PBE0-D3(BJ)/SMD//B3LYP-D4 predicts that the oxidative attack of Cl$_{2}$ on the Si–Si bond of Si(SiH$_{3}$)F$_{2}$–SiH$_{3}$ (a cluster representing silicon) in water (3 additional explicit water molecules, 1 M etchant, stepwise oxidation) (remark: this method missed its lab check) has a ΔG‡(25 °C, largest rise from reactants or any earlier minimum) of 64.8 kJ/mol and a common logarithm of the transition-state theory (TST) rate per bond per second in 1 molar etchant at 25 °C of 1.4.

ωB97M-V/C-PCM//B3LYP-D4 predicts that the aqueous oxidation of the Si-Si bond of SiH2-SiH2 in the ring SiH2(SiH2)3 (a cluster model of amorphous silicon) by peracetic acid (3 further explicit waters, etchant at 1 mol/L, an alternative to the lowest path found, one-step oxidation) (remark: this method missed its lab check) has a ΔG‡(25 °C, largest rise from reactants or any earlier minimum) of 106.9 kJ/mol.

LC-ωPBE-D3(BJ)/SMD//B3LYP-D4 gives the aqueous cleavage of the Si-O bond of SiF3-OSi(OH)3 (a cluster model of SiO2) by H3PO4 with H3O⁺ (3 further explicit waters, etchant at 1 mol/L, its parts already together, an alternative to the lowest path found, associative path) (remark: this method missed its lab check) a ΔG‡(25 °C, largest rise from reactants or any earlier minimum) of 50.9 kJ/mol.

ωB97M-V/SMD//B3LYP-D4 predicts that peracetic acid oxidation of the Si–H bond of the Si model cluster Si(SiH$_{3}$)$_{3}$–H in aqueous solution (one-step oxidation, [etchant] = 1 M, 3 extra explicit H2O) (remark: this method missed its lab check; B3LYP-D4 and ωB97M-V disagree, so the saddle may be misplaced; probably too high, as this functional overestimates saddles with a long O-O bond) has a ΔG‡(25 °C, largest rise from reactants or any earlier minimum) of 144.4 kJ/mol, a common logarithm of the transition-state theory (TST) rate per bond per second in 1 molar etchant at 25 °C of -12.5 and a log10 of the bimolecular Eyring rate constant per bond (L mol⁻¹ s⁻¹, 25 °C, dilute limit) of -12.5.

PBE0-D3(BJ)/SMD//B3LYP-D4 gives the aqueous cleavage of the B-N bond of B(OH)2-NHBH2 (a cluster model of boron nitride) by acid hydrolysis with H3O⁺ (3 further explicit waters, etchant at 1 mol/L, an alternative to the lowest path found, associative path) (remark: this method missed its lab check; probably too high, as the hydronium must stay beside the bond) a ΔG‡(25 °C, largest rise from reactants or any earlier minimum) of 102.9 kJ/mol.

DLPNO-CCSD(T)/CBS//B3LYP-D4 plus ωB97M-V/SMD solvation predicts that the aqueous-phase F⁻ attack that cleaves the Si–N bond of the SiN_x model cluster Si(NH$_{2}$)F$_{2}$-NH$_{2}$ (with 3 extra explicit water molecules and 1 M etchant, via an associative route other than the lowest route identified) (remark: this method missed its lab check; ωB97M-V's Si-N barriers are far below those from measured etch rates) has a ΔG‡(25 °C, largest rise from reactants or any earlier minimum) of 61.5 kJ/mol.

r2SCAN-D4/SMD//B3LYP-D4 gives the HF-promoted aqueous-phase hydrolysis of the Si-O linkage in the SiF$_{3}$-OSiH$_{3}$ cluster representing SiO$_{2}$ (with 3 extra explicit water molecules and 1 M etchant, via an associative route) (remark: this method missed its lab check) a Δ‡G at 25 °C (greatest increase from the reactants or any preceding local minimum, counting those off the path) of 48.8 kJ/mol and a common logarithm of the transition-state theory (TST) rate per bond per second in 1 molar etchant at 25 °C of 4.2.

PBE0-D3(BJ)/SMD//B3LYP-D4 gives the aqueous cleavage of the Si-C bond of SiF3-CH3 (a cluster model of a low-k organosilicate) by HF2⁻ (3 further explicit waters, etchant at 1 mol/L, associative path) (remark: this method missed its lab check) a ΔG‡(25 °C, largest rise from reactants or any earlier minimum) of 116.6 kJ/mol and a common logarithm of the transition-state theory (TST) rate per bond per second in 1 molar etchant at 25 °C of -7.6.

LC-ωPBE-D3(BJ)/SMD//B3LYP-D4 predicts that the silicon nitride wet-etch step in which H2O cleaves the Si-N bond of the model cluster Si(OH)$_{3}$-NH$_{2}$ in aqueous solution (no further explicit waters, etchant at 1 mol/L, associative path) (remark: this method missed its lab check; ωB97M-V's Si-N barriers are far below those from measured etch rates) has a ΔG‡(25 °C, largest rise from reactants or any earlier minimum) of 89.7 kJ/mol and a per-bond log10 TST rate (rate in s⁻¹) in water alone at T = 25 °C of -2.9.

ωB97M-V/SMD//B3LYP-D4 gives the aqueous cleavage of the Ge-O bond of Ge(OH)3-OGe(OH)3 (a cluster model of GeO2) by acetic acid (3 further explicit waters, etchant at 1 mol/L, associative path) (remark: this method missed its lab check) a ΔG‡(25 °C, largest rise from reactants or any earlier minimum) of 48.4 kJ/mol, a common logarithm of the transition-state theory (TST) rate per bond per second in 1 molar etchant at 25 °C of 4.3 and a log10 of the bimolecular Eyring rate constant per bond (L mol⁻¹ s⁻¹, 25 °C, dilute limit) of 4.3.

LC-ωPBE-D3(BJ)/SMD//B3LYP-D4 predicts that the aqueous cleavage of the Si-O bond of Si(CH3)3-OSi(OH)3 (a cluster model of a silylated oxide or low-k film) by NH2OH (by its O) (with 3 extra water molecules treated explicitly, 1 mol L⁻¹ etchant, direct pathway involving no adduct) (remark: this method missed its lab check; a lower path may exist) has a ΔG‡(25 °C, largest rise from reactants or any earlier minimum) of 120.3 kJ/mol and a common logarithm of the transition-state theory (TST) rate per bond per second in 1 molar etchant at 25 °C of -8.3.

LC-ωPBE-D3(BJ)/SMD//B3LYP-D4 gives Ge–H bond cleavage by F⁻ in the germanium cluster model Ge(GeH$_{3}$)F$_{2}$–H in aqueous solution (with 3 extra explicit water molecules and 1 M etchant, via an associative route other than the lowest route identified) (remark: this method missed its lab check; rough, as a constrained structure stands in for a saddle; ωB97M-V's barriers for Ge and SiGe are far above those from measured etch rates) a ΔG‡(25 °C, largest rise from reactants or any earlier minimum) of 150.7 kJ/mol.